Formula; Symmetry; Case; Method; Calculated lowest direct bandgap [eV]
YLuO3 (11-20) surface; P-3m1; t_film = 5.4 Å; PBE; 2.147